Q: What does r²SCAN+rVV10 give for La4Sb5Y (I4/m)?
A: The mean atomic volume is 33.8 Å3/atom.

Q: What does hybrid DFT (HSE06) give for Cs4O5Rb2Zn2 (Cm)?
A: The calculated bandgap energy is 3.05 eV.

Q: What does r²SCAN+U give for AlCr3FeMgO8 (P1)?
A: The elastic shear modulus is 80.1 GPa, the Young's modulus is 211 GPa, the Poisson ratio is 0.32, the density ρ is 4.53 g/cm^3, the bulk modulus is 192 GPa and the elastic anisotropy (universal index) is 0.67.

Q: What does DFT (r2SCAN) give for Fe6Sn6Ti (P6/mmm) (remark: metallic, and in good metals electrons carry most of the heat)?
A: The ratio of bulk to shear moduli (K/G) is 1.70, the longitudinal wave velocity is 4.89 km/s, the transverse sound velocity is 2.80 km/s, the average speed of sound is 3.12 km/s, the TD is 362 K and the amorphous limit of the lattice thermal conductivity is 0.89 W/(m·K).